* CoIr2Pd3 (R32), on the lattice of CoNi2Pd3: PBEsol magnetic moment per atom 0.34 μB/atom
* calcite-type MnCO3, +2% [0001] uniaxial strain: LDA+U magnetic moment per atom 0.00 μB/atom
* PuRu2Si2 (Fmmm), +3.6% biaxial strain parallel to (001): PBEsol (remark: not the ground state) magnetic moment per atom 0.00 μB/atom
* Pb4MnSe2Te3 (I4mm): TASK (remark: not the ground state) magnetic moment per atom 0.50 μB/atom
* CrAl5 (P-62m): PBEsol+SOC magnetic moment per atom 0.19 μB/atom
* SrCu3Ge4O12 (Im-3): PBEsol magnetic moment per atom 0.15 μB/atom
* Ni4Pd3 (I4/mmm), lattice parameters set to Ni4Ag3 values: PBEsol magnetic moment per atom 0.51 μB/atom
* URhIn (P-62m), +0.5% biaxial strain parallel to (0001): r2SCAN magnetic moment per atom 0.77 μB/atom
* HfFeNi6 (P4/mmm), -1% [001] uniaxial strain: r2SCAN magnetic moment per atom 0.65 μB/atom
* CrVO4-type PVO4 (Cmcm), spin spiral, turn angle 90°: HSE03 magnetic moment per atom 0.00 μB/atom
* YCr2AlO6 (R3), R3 ordering, 12% unlike pairs: HSEsol (remark: not the ground state) magnetic moment per atom 0.60 μB/atom
* FeGe2F6 (P-1): LDA+U magnetic moment per atom 0.44 μB/atom
* VHfSe3Te (Pm): rev-vdW-DF2 magnetic moment per atom 0.21 μB/atom
* UFe4Si4 (I4/m), +1.2% biaxial strain parallel to (001): r2SCAN (remark: not the ground state) magnetic moment per atom 1.16 μB/atom
* USn (R-3m), +1.6% [0001] uniaxial strain: WC magnetic moment per atom 1.01 μB/atom
* RbAgRuCl6 (P312): PBEsol+SOC magnetic moment per atom 0.22 μB/atom
* RbTlRuF6 (F-43m): r2SCAN magnetic moment per atom 0.22 μB/atom
* MnFe2Co4Pt2 (P3m1): r2SCAN magnetic moment per atom 1.89 μB/atom
* D019 Fe3Ge: MS2 magnetic moment per atom 1.64 μB/atom [experiment: saturation moment per atom = 1.43 μB (Ni3Sn type)]
* VReFe4 (F-43m), -1% biaxial strain parallel to (001): r2SCAN magnetic moment per atom 1.67 μB/atom
* HfMoVTe6 (P3m1): r2SCAN+rVV10 magnetic moment per atom 0.16 μB/atom
* MnSO4 (Cmcm), -1.2% biaxial strain in the (001) plane: PBEsol+U magnetic moment per atom 0.83 μB/atom
* Co2PdNi6 (C2/m): BLYP magnetic moment per atom 0.85 μB/atom
* CrBr2 (C2/m): EV93 magnetic moment per atom 0.00 μB/atom